[LDA] RhNi5MnTa [Pmmm] (remark: doubtful: it includes the strain energy of another functional's geometry): energy relative to the composition-weighted average of TaMnRh6 and TaMnNi6 in their P4/mmm forms = 7.819 meV per atom